Calculated properties

crystal	symmetry	case	theory	remark	result
a-InGaZnO4 obtained at a quenching rate of 3 K ps⁻¹	-	Ga atom (bonded to 4 O; 2.43 Å from the defect) at interstitial H (charge -1; as a hydroxyl; nearest metals Ga at 2.4 Å, Ga at 2.4 Å, In at 2.6 Å, In at 2.7 Å and In at 2.9 Å)	DFT-r2SCAN	such values missed their lab check; a learned potential made the glass; metals trap two of the electrons, and in HSE06 such forms are almost never as stable as charge +1	quadrupole coupling C_Q of ⁷¹Ga 6.6 MHz; field-gradient asymmetry η 0.23
gas-phase reaction SiF3(NiPr2) → SiF3(NHiPr) + propene	-	-	transition-state theory on PBE0-D3(BJ)	not checked against measurements	log10 of the high-pressure rate constant in s⁻¹ (200 °C) -17.5; log10 of the high-pressure rate constant in s⁻¹ (300 °C) -12.0; log10 of the high-pressure rate constant in s⁻¹ (400 °C) -8.2
zinc-blende BN	-	N_i, charge 0, spin 1/2, about D2 symmetry, nucleus: B with 4 N at 1.56 to 1.59 Å, 2.84 Å from the atom with the most spin, mean of 4 alike	PBEsol on HSE06 geometries	-	isotropic ¹¹B hyperfine coupling a 0.96 MHz; axial ¹¹B hyperfine coupling b (A∥ = a + 2b) 0.79 MHz; quadrupole coupling eQVzz/h of ¹¹B -0.10 MHz; net spin on the atom (in its Voronoi cell) 0.000 electrons
amorphous oxide with a metal composition of In:Ga:Zn = 1:2:1	-	Ga atom (bonded to 4 O; 3.91 Å from the defect) at interstitial H (charge -1; as a hydroxyl; nearest metals Ga at 2.4 Å, In at 2.5 Å, Ga at 3.0 Å, In at 3.3 Å and Ga at 3.3 Å)	DFT-r2SCAN	such values missed their lab check; a learned potential made the glass; metals trap two of the electrons, and in HSE06 such forms are almost never as stable as charge +1; includes a lasting rearrangement of the glass; the sign means little, as η is near 1	quadrupole coupling C_Q of ⁷¹Ga 14.6 MHz; field-gradient asymmetry η 0.95
pair of neutral Ar and Ti atoms in vacuum	-	lowest potential curve found, separated-atom asymptote set to zero	scalar-relativistic PBE0	not checked against measurements	interaction energy (0.5 Å apart) 860.3 eV; interaction energy (0.6 Å apart) 517.8 eV; interaction energy (0.7 Å apart) 322.4 eV; interaction energy (0.8 Å apart) 197.5 eV; interaction energy (0.9 Å apart) 123.5 eV; interaction energy (1 Å apart) 82.09 eV
Hf	P63/mmc	1/3[2-1-10](0001) slip	LDA on r2SCAN geometries	not checked against measurements	unstable stacking fault energy (relaxed only along the normal) 596 mJ/m²
gas-phase reaction Ti(MeCp)(NMe2)3 → Ti(MeCp)H(NMe2)2 + MeN=CH2	-	-	transition-state theory on ωB97M(2)//PBE0-D3(BJ)	not checked against measurements	log10 of the high-pressure rate constant in s⁻¹ (200 °C) -11.6; log10 of the high-pressure rate constant in s⁻¹ (300 °C) -7.4; log10 of the high-pressure rate constant in s⁻¹ (400 °C) -4.4
one added water molecule (whole or as two hydroxyls) in amorphous In-Ga oxide (In:Ga = 1:2)	-	-	DD-PBE0	a learned potential made the glass; not checked against measurements, and a related check on crystals missed	standard deviation over sites beside voids of the energy as two hydroxyls less that as the whole molecule 0.52 eV
pristine Ru(0001)	-	ordered monolayer of the alcohol C12H26O (R-OH → RO* + ½ H2, R = dodecyl), 4.54 molecules per square nanometre, with 2 in the computational cell	optB88-vdW on rev-vdW-DF2 geometries	not checked against measurements; noisy by about 0.05 eV	work function of the uncoated surface 5.32 eV
gaseous Rh(O)H2	-	name: dihydridooxorhodium	B2GP-PLYP-D3(BJ)//ωB97X-D3(BJ)	not checked against measurements	vertical ionization energy 9.39 eV; adiabatic ionization energy (the cation is rearranged) 8.49 eV; vertical electron affinity 2.19 eV; adiabatic electron affinity 2.36 eV; anion vertical detachment energy 2.55 eV
monoclinic HfO2	P21/c	Ir_Hf, total magnetization (μB): 1 for q = 0, 0 for q = -1	DFT-r2SCAN	the host also self-traps holes; such values missed their lab check	emission width at 0 K (hole capture at charge -1) 0.47 eV
2-cation-layer brookite TiO2(100) slab in vacuum	-	bare slab, Miller indices for a 9.2 × 5.4 × 5.1 Å cell	one-shot HSE06 on r2SCAN+rVV10 orbitals and geometries	not checked against measurements; the film left that phase as it relaxed, and what it became depends on the search; the k-mesh can miss a band edge	ionisation energy (mean of both faces) 9.37 eV
reaction BCl2(PH3)(g) + e⁻ → BCl(PH3)(g) + Cl⁻(g)	-	-	r2SCAN-D4//ωB97X-D3(BJ)	not checked against measurements; a ground state's spin is unsure; a ligand is only loosely held, with no true bond	thermochemical threshold energy at 0 K 1.17 eV
an isolated pair of neutral Xe and Tl atoms	-	lowest electronic state found, spin-unrestricted	scalar-relativistic MP2	less sure, as one determinant describes the pair poorly; unlike r2SCAN's	net number of unpaired spins (0.8 Å apart) 3
the reaction Al(CH3CH(CH2)CH3)2Cl* → Al(CH3CH(CH2)CH3)2* + Cl* on Al-terminated θ-CuAl2(001)	-	-	rev-vdW-DF2	this method missed its lab check	activation barrier from the adsorbed reactant 0.32 eV; energy of the transition state relative to the gas-phase reactant -1.31 eV
Si-N bond breaking by acid hydrolysis (H3O⁺ in water, Si3N4 cluster model Si(NH2)2F-NHSiH3)	-	with 4 extra explicit water molecules and 1 M etchant, via an associative route	ωB97M-V/C-PCM//B3LYP-D4	this method missed its lab check; a structure keeps a stray imaginary mode	Gibbs energy of the second intermediate relative to the separated reactants (adduct, 25 °C) -19.2 kJ/mol
the gas-phase ion-pair formation e⁻ + SiH2(OH)2 → SiH2(OH)⁺ + OH⁻ + e⁻	-	-	r2SCAN-D4//ωB97X-D3(BJ)	not checked against measurements	thermochemical threshold energy at 0 K 11.21 eV
wurtzite AlN with Be on 8.33% of the cation sites and Sn on 8.33% of the cation sites	-	stress-free, one quasi-random Al40Be4Sn4N48 cell	r2SCAN+rVV10	-	static permittivity perpendicular to c (at fixed strain) 8.58; static permittivity along c (at fixed strain) 10.32
gas-phase dissociative ionization e⁻ + Si(CH2Ph)F3 → SiF3⁺ + CH2Ph + 2 e⁻	-	-	B2GP-PLYP-D3(BJ)//ωB97X-D3(BJ)	not checked against measurements; spin-contaminated	thermochemical threshold energy at 0 K 12.95 eV
bare RuAl(110)	-	Ti atom (bonded to 4 Br, and to Ru of the surface) of intact adsorbed TiBr4, coverage 1.00 per nm²	r2SCAN ΔSCF on r2SCAN+rVV10 geometries	its lab check passed, but had no case like this; partly dissociated, with a bond stretched by over 18%; its calibration, in a metal, may not carry over; at best metastable, as a reacted form is lower; less sure for a transition metal in a compound	core-level Ti 2p3/2 binding energy (from the Fermi level, calibrated to one measured line) 454.64 eV
pristine Mo(110)	-	Br atom (bonded to 3 Mo of the surface; one of 2 alike) of reacted Br2 (split into 2 × Br (on Mo)), 0.89 nm⁻² coverage	r2SCAN+rVV10	other products may be lower	shortest bond length Br-Mo (to the surface) 2.63 Å; longest bond length Br-Mo (to the surface) 2.73 Å; height above the adsorbate-free surface's top heavy atom 2.1 Å
C1 Si1	F-43m	fully relaxed (111)[-1-12] shear deformation	DFT-r2SCAN	-	true shear stress (at 33.2% shear strain) 51.7 GPa; true shear stress (at 35% shear strain) 45.9 GPa
bare Rh(111)	-	reaction Si2H6 → SiH3* + SiH3* (dissociative adsorption), 0.99 nm² cell	rev-vdW-DF2//r2SCAN+rVV10	not checked against measurements; its electronic state is in doubt; other bonds change too; r2SCAN+rVV10's magnetism here may be an artefact	reaction energy (from the separated reactants to the product) -5.77 eV
SiOCH model surface of methylated a-SiO2 (2.8 Si-CH3/nm², 1.4 OH/nm²)	-	(1,3-cyclohexadiene)(p-cymene)ruthenium adsorbed on a full inhibitor layer of (dimethylamino)trimethylsilane (bound by SiMe3(NMe2) + H* → SiC3H9* + C2H7N; 0.7 per nm²), supercell area 1.45 nm², p_gas = 10 Pa	transition-state theory on r2SCAN+rVV10	not checked against measurements; one patch of a glass that a learned potential made; the slab may have a lower form; with estimated vibrations	log10 of the equilibrium fractional coverage by the intact molecule, ignoring reactions (250 °C) -8.1
diamond cubic Si	Fd-3m	Ga on Si's site next to Pt on Si's site, net spin 1 μB at charge 0 and 0 μB at charge -1	DFT-HSE06	the spin is unsure; such values missed their lab check	emission width at 0 K (electron capture at charge 0) 0.11 eV; emission width at 0 K (hole capture at charge -1) 0.11 eV
gas-phase dissociation FeCp → Fe + Cp	-	-	r2SCAN-D4//ωB97X-D3(BJ)	not checked against measurements; a ground state's spin is unsure	bond dissociation energy at 0 K 2.90 eV
amorphous oxide with a metal composition of In:Ga:Zn = 1:3:6	-	O atom (neighbours Ga at 1.78 Å (which has 3 O), Zn at 1.90 Å (4 O), Zn at 1.97 Å (5 O); 2.91 Å from the defect) at an O vacancy (charge +1; the missing O was bonded to 1 Ga and 3 Zn; nearest metals Ga at 1.8 Å, Zn at 1.9 Å, Zn at 2.1 Å, Zn at 2.6 Å and Zn at 3.3 Å)	DFT-r2SCAN	not checked against measurements; a learned potential made the glass; this form is never the stable one in HSE06	isotropic ¹⁷O hyperfine coupling -36.8 MHz; principal ¹⁷O hyperfine value (smallest in size) -20.9 MHz; principal ¹⁷O hyperfine value (middle in size) -21.3 MHz; principal ¹⁷O hyperfine value (largest in size) -68.2 MHz
gas-phase dissociation Ru(allyl)I(CO)3⁻ (rearranged) → RuI(CO)3⁻ + allyl	-	-	ωB97M-V//ωB97X-D3(BJ)	not checked against measurements	dissociation energy at 0 K 1.03 eV
diamond-cubic Ge	-	Se_Ge, q = +1, S = 1/2, n_def = 1 × 10²⁰ cm⁻³, no scattering by free electrons or holes	r2SCAN + T-matrix and Boltzmann transport	this method missed its lab check on dopants that give free carriers; leaves out scattering by the defect's spin or reorientation; sensitive to a small gap between the defect's levels	lattice thermal conductivity at 300 K (with only the defect's mass change) 60.2 W/(m K); lattice thermal conductivity at 300 K (with only the defect's force-constant change) 37.1 W/(m K)
α-PbO2 phase of TiO2 with 1 lead in place of titanium and 1 oxygen vacancy per 16 formula units	-	most stable of the configurations tested, unstressed	r2SCAN+rVV10	this method missed its lab check; the rutile cell is partly reconstructed; the rutile cell can't hold a distortion that may lower it; the α-PbO2-type cell is partly reconstructed; these methods wrongly put other TiO2 phases below rutile; the α-PbO2-type cell's phonons weren't tested	energy relative to the rutile phase -59.8 meV per formula unit
amorphous In-Ga-Zn oxide (In:Ga:Zn = 3:1:1)	-	O atom (bonded to 4 In; 3.67 Å from the defect) at an O vacancy holding one H (charge +1; as H on metal; the missing O was bonded to 2 In, 1 Ga and 1 Zn; nearest metals Ga at 1.9 Å, In at 2.4 Å, In at 2.5 Å, Zn at 2.6 Å and In at 3.4 Å)	HSE06 on r2SCAN geometries	such values missed their lab check; a learned potential made the glass	quadrupole coupling C_Q of ¹⁷O -3.15 MHz
amorphous Si28B24N54C8H10 cell representing SiBCN with 8 at.% H	-	reaction B-N + H2O → B-OH + H-N of one molecule with one B-N bond, at a typical 1.43 Å bond making B–N–B angles of 111° and 123°, target B bonded to 3 N, leaving N to 3 B	PBE0-D3(BJ) on r2SCAN+rVV10 geometries	not checked against measurements; the glass is a bond-switching model; this glass's gap and easiest reactions may be those of defects	energy of the molecule beside the bond before it reacts (relative to the free gas and the empty glass) -0.64 eV